Simulation summary

With r2SCAN+rVV10, we obtain for a single Mo adatom on Ru(0001) with a quarter monolayer of S (remark: the added element's arrangement is assumed) a minimum adatom–Ru distance in the ground-state adsorption geometry of 2.24 Å, an adatom height at the lowest-energy site, relative to the outermost atom of the clean surface of 0.14 Å, an atoms-in-molecules (AIM) charge at the lowest-energy site of 0.89 e and an absolute value of the Hirshfeld-projected spin moment on the adatom, most stable site of 0.00 μ_B.